Computed values

* Cr at the (112̄3)[11̄00] symmetric tilt grain boundary of hcp Ru, solute swapped for a Ru atom 1.2 Å from the plane of the boundary, one per 0.83 nm² of boundary area: DFT-r2SCAN (remark: this method missed its lab check) segregation energy from a substitutional site in bulk Ru (negative if bound) -0.25 eV